First-principles data

| Formula | Symmetry | Functional | Remark | Mixing enthalpy with respect to R3m PtCo2Ni2Al5 and R3m PtCo2Ir2Al5 [meV/atom] |
|---|---|---|---|---|
| monoclinic Pt2Co4Ni3IrAl10 | No. 8 | r2SCAN | doubtful: the reference from which the result counts may be unsound | -5.078 |